Task: estimate the HSE06 result for the barium strontium niobium oxide BaSr₂Nb₂O₈ [R3̄m].
Answer: calculated E_gap 5.92 eV